Simulation summary

r2SCAN gives Fe2GaLa2 [Immm, No. 71] a plasma energy of 1.89 eV, an RMS Fermi velocity of 2.04 ×10⁵ m/s, a λ × ρ0 of 30.6 ×10⁻¹⁶ Ω m², a plasma frequency along the direction where it is lowest of 1.66 eV, a maximum plasma energy ħω_p of 2.14 eV and a ρ0λ along the best axis of 24.3 ×10⁻¹⁶ Ω m². r2SCAN predicts that SrRh2Zn2 [I4/mmm] has a zinc electric field gradient (Vzz) of 1.24 ×10²¹ V/m², an EFG asymmetry parameter η at the Zn site of 0.00, a modulus of the zinc nuclear quadrupole coupling e²Qq/h of 3.65 MHz and a position of the highest-frequency peak in the zinc NQR spectrum of 1.09 MHz. r2SCAN predicts that Ca3In3Pd2 [P-62m, No. 189] has a C_abs/V of a small sphere in water (400–700 nm) of 27 μm²/μm³ and a C_abs/V of a small sphere in water (700–1350 nm) of 5.7 μm²/μm³. HSE06 gives Ca5Ga6O14 [Cmc21, No. 36] a theoretical Eg^dir of 4.91 eV and a theoretical fundamental gap including spin–orbit effects of 4.91 eV. r2SCAN+rVV10 gives ClH3O [R3m, No. 160] a conduction-band effective mass parallel to the ab plane of 0.40 m_e and a c-axis electron effective mass of 0.48 m_e. r2SCAN+rVV10 gives CsSe8Tl2U3 [Cm, No. 8] an average QTAIM charge of Cs of 0.82 e, an average QTAIM charge of Tl of 0.52 e, an average QTAIM charge of U of 1.99 e and an average QTAIM charge of Se of -0.98 e. r2SCAN+rVV10 predicts that Ag2SiTe3 [Cc, No. 9] has an occupied Te 5p band center relative to the valence band maximum of -2.94 eV. r2SCAN+U predicts that AgCd2CuF8 [P-1, No. 2] has a site-projected magnetic moment of Ag of 0.58 Bohr magnetons and a site-projected magnetic moment of Cu of -0.79 Bohr magnetons. r2SCAN gives Ag9Mg2Sn [P4/mmm, No. 123] a formation enthalpy of -0.07 eV/atom. r2SCAN+rVV10 shifted to the HSE06 gap predicts that EuN3O9 [P21/c, No. 14] has an absorption threshold for vertical transitions at α = 1 μm⁻¹ of 2.84 eV, a theoretical absorption onset relative to the band gap of 0.02 eV, an absorption threshold for vertical transitions at α = 10 μm⁻¹ of 3.26 eV, an α_dir(589 nm) of 0.00 per μm and an ideal solar cell efficiency for a 0.5 μm thick absorber with direct absorption only of 6.4 %. r2SCAN predicts that AuFe2Pd6 [C2/m, No. 12] has a rigidity modulus of 53.9 GPa, an elastic modulus (E) of 147 GPa, a Poisson coefficient of 0.36, a crystal density of 11.8 g/cm3, an incompressibility K of 178 GPa and an A^U of 1.6. r2SCAN predicts that Ca2Pt3RhSn4 [P-4m2, No. 115] has an elastic constant C11 of 122 GPa, an elastic constant C12 of 67.7 GPa, an elastic constant C13 of 102 GPa, an elastic constant C33 of 163 GPa, an elastic constant C44 of 27.1 GPa and an elastic constant C66 of 16.0 GPa.